DFT results

Within PET-MAD-S 1.6 (machine-learned potential), ordered ZnS0.5Se0.5 (space group P-4m2) is found to have an energy relative to the P3m1 structure of -4.12 meV/atom.
Within MACE-MPA-0+D3(BJ) (machine-learned potential), ZnS (space group P63/mmc) is found to have an energy relative to the P3m1 structure of 250.7 meV/atom.
beta-CSi was studied in EDIP (force field), where its energy relative to the P3m1 structure equals 0.00 meV/atom.
ordered In0.5Al0.5N (space group I-42d) was studied in PET-OMat-S (machine-learned potential), where its energy relative to the P3m1 structure equals -89.90 meV/atom.